Q: What does vdW-DF give for ordered Mg0.2Cd0.4Hg0.4Se (I-4m2, No. 119) (remark: doubtful: the gap is so narrow that the bands may be crossed or inverted)?
A: The calculated band gap is 0.14 eV.

Q: What does HSE06+D3(BJ) give for HfPt2Se6 (R-3, No. 148)?
A: The electron effective mass is 0.52 electron masses.